First-principles data

Compound	Space group	System	Functional	Remark	Result
TaSSe	-	sheet, +2% biaxial strain in its plane	GGA-PBEsol	-	DOS within ~0.2 eV of EF 0.808 states/eV per atom; ΔE vs. the undeformed cell 11.06 meV atom⁻¹; average in-plane stress σ2D (+ tensile, − compressive) 2.788 N/m
ZrTiN2	R-3m	-	LAK	-	DOS within ~0.2 eV of EF 0.365 states/eV per atom
SbNbS4	P-6m2	+2% biaxial strain in the (0001) plane, other dimensions held	DFT-LDA	-	DOS within ~0.2 eV of EF 0.684 states/eV per atom; ΔE vs. the undeformed cell 9.019 meV atom⁻¹; avg. in-plane stress (+ = tension) 3.710 GPa
SnTaSe4	-	sheet, +1% biaxial strain in its plane	GGA-PBE	-	DOS within ~0.2 eV of EF 0.452 states/eV per atom; ΔE vs. the undeformed cell 1.705 meV atom⁻¹; average in-plane stress σ2D (+ tensile, − compressive) 0.619 N/m
cubic Laves phase Al2La	Fd-3m	-	GGA-PBEsol	-	DOS within ~0.2 eV of EF 0.629 states/eV per atom
tetragonal VHfN2	P4/mmm	-	DFT-LDA	not the ground state	DOS within ~0.2 eV of EF 0.795 states/eV per atom; mean Fermi velocity ⟨vF⟩ 4.145 10⁵ m/s; spin polarization ratio near the Fermi energy 14.45 %; maximum site-projected spin moment 0.297 μB
monoclinic Al5Cu3Co	P2/m	at 4 GPa	GGA-PBEsol	-	DOS within ~0.2 eV of EF 0.432 states/eV per atom; spin polarization ratio near the Fermi energy -7.01 %
monoclinic SnZrSe4	P2/m	on the lattice of ZrSnS4	PBE+D3(BJ)	-	DOS within ~0.2 eV of EF 0.211 states/eV per atom
orthorhombic Al4Cu3Ni	Pmmm	-	GGA-PBE	doubtful: the k-mesh, or the interpolation on it, may be too coarse	DOS within ~0.2 eV of EF 0.205 states/eV per atom
RuTa4	I4/mmm	at 3 GPa	r2SCAN meta-GGA	-	DOS within ~0.2 eV of EF 0.540 states/eV per atom
orthorhombic NbTi5	Pmmm	+1.2% biaxial strain in the (010) plane	GGA-PBE	-	DOS within ~0.2 eV of EF 1.798 states/eV per atom; avg. in-plane stress (+ = tension) 0.745 GPa
V2CN	P4/mmm	-2.4% biaxial strain in the (110) plane, other dimensions held	GGA-PBEsol	-	DOS within ~0.2 eV of EF 0.614 states/eV per atom; mean Fermi velocity ⟨vF⟩ 4.812 10⁵ m/s